Computed values

Formula & Case & Functional & Remark & Stable charge with the Fermi level at the VBM of amorphous La2O3 [e] & Stable charge with the Fermi level at the CBM of amorphous La2O3 [e] \\
\hline
H interstitial near the amorphous La$_2$O$_3$/amorphous SiO$_2$ interface & 4.2 Å deep in the amorphous SiO$_2$ measured from interface #1, number of bonds: 1 to O for charge +1 e, 1 to Si for charge -1 e & HSE06 hybrid DFT & one site in one model; shallow levels aren't counted; its depth differs with its charge & 1 & -1 \\
oxygen vacancy (V_O) close to the interface between amorphous La$_2$O$_3$ and amorphous HfO$_2$ & z = 3.5 Å into a-La$_2$O$_3$ (z = 0 at interface 1), bonding neighbors: 4 La & HSE06 hybrid DFT & one site in one model; shallow levels aren't counted; the defect moves or rebonds away from this site; includes a wider rearrangement of the stack; a charge that is stable in HSE06 wasn't tried in r2SCAN; a lower structure may be missing & 2 & -2 \\